First-principles data

Cu₂CdHfS₂Se₂ (#42) was studied in SevenNet-0 (machine-learned potential), where its volume equals 23.3 Å^3/atom.